Simulation summary

Formula	Space group	System	Functional	Remark	Effective formation energy at 300 °C and exact stoichiometry [eV]
WSi2	I4/mmm	W_Si–V_Si defect complex	RPBE	the same calculation in r2SCAN missed its lab check on diffusion in compounds; uses lower magnetic states in which it wasn't relaxed; may not be converged with the cell's size	4.79